AM05 predicts that Zr3NbCo8 in R3m, No. 160 has a density of states within about 0.4 eV of the Fermi level of 1.334 states/eV per atom.
PBEsol predicts that Pt substituting for Pd (5-fold site) in La2Pd3TiGe4 in C222 (1 in 9) has a density of states within about 0.4 eV of the Fermi level of 0.502 states/eV per atom.